Q: What does MS2 give for a 2D sheet of TaWS₂Se₂?
A: The computed band gap is 0.00 eV.